{"formula": "Y-Sc-Fe compound YSc2Fe", "sg": "P4/mmm, no. 123", "xc": "r2SCAN + spin-orbit coupling", "m_orb(Y) for M ∥ c [Bohr magnetons]": 0.000, "m_orb(Fe) for M ∥ c [Bohr magnetons]": 0.051, "μ_orb of Y (spins ∥ a) [Bohr magnetons]": -0.002, "μ_orb of Fe (spins ∥ a) [Bohr magnetons]": 0.057}
{"formula": "VFe6Rh", "sg": "P4/mmm", "xc": "r2SCAN + spin-orbit coupling", "m_orb(Rh) for M ∥ c [Bohr magnetons]": 0.060, "μ_orb of Rh (spins ∥ a) [Bohr magnetons]": 0.060}
{"formula": "Fe-Pd-Pt compound Fe2Pd8Pt", "sg": "C2/m, no. 12", "xc": "r2SCAN + spin-orbit coupling", "Fe orbital magnetic moment (spin quantization axis along [−0.45 0 1]) [Bohr magnetons]": 0.060, "Pt orbital magnetic moment (spin quantization axis along [−0.45 0 1]) [Bohr magnetons]": 0.120, "orbital moment μ_L of Fe for b-axis magnetisation [Bohr magnetons]": 0.057, "orbital moment μ_L of Pt for b-axis magnetisation [Bohr magnetons]": 0.141}
{"formula": "FePt2", "sg": "C2/m", "xc": "r2SCAN + spin-orbit coupling", "Fe orbital magnetic moment (spin quantization axis along [0.72 0 1]) [Bohr magnetons]": 0.083, "Fe orbital magnetic moment (spin quantization axis along [−0.64 0 1]) [Bohr magnetons]": 0.065}
{"formula": "K2Fe(AsO4)2", "sg": "P-3", "xc": "r2SCAN + spin-orbit coupling", "Fe orbital magnetic moment (spin quantization axis along [1 0.75 0.35]) [Bohr magnetons]": -0.001, "Fe orbital magnetic moment (spin quantization axis along [−0.29 1 −0.07]) [Bohr magnetons]": 0.015}
{"formula": "Co4NiIr4", "sg": "I4/mmm", "xc": "r2SCAN + spin-orbit coupling", "m_orb(Co) for M ∥ c [Bohr magnetons]": 0.070, "μ_orb of Co (spins ∥ a) [Bohr magnetons]": 0.064}
{"formula": "manganese chromium selenide (MnCrSe4)", "sg": "P2/m, no. 10", "xc": "r2SCAN + spin-orbit coupling", "orbital moment μ_L of Mn for b-axis magnetisation [Bohr magnetons]": 0.030, "orbital moment μ_L of Cr for b-axis magnetisation [Bohr magnetons]": -0.011, "Mn orbital magnetic moment (spin quantization axis along [−0.01 0 1]) [Bohr magnetons]": 0.026, "Cr orbital magnetic moment (spin quantization axis along [−0.01 0 1]) [Bohr magnetons]": -0.004}
{"formula": "calcium iron oxide (Ca2Fe2O5)", "sg": "Pbam, no. 55", "xc": "r2SCAN + spin-orbit coupling", "m_orb(Fe) for M ∥ c [Bohr magnetons]": 0.017, "μ_orb of Fe (spins ∥ a) [Bohr magnetons]": 0.018}